When the reaction 2 PC4H10O3* → PC4H10O2* + PC4H9O3* + HO* at a full inhibitor layer of butylphosphonic acid (bound by BuPO3H2 → PC4H10O3* + ½ H2; 5.6 per nm²) on TiN (100), bare (A = 1.78 nm² per cell) is calculated with r2SCAN+rVV10, the d_TS(P–O) of the bond cleaved in the reaction is 2.01 Å, the minimum possible magnitude of the transition state's imaginary frequency is 202 cm^-1 and the ZPE correction to the barrier is -0.07 eV.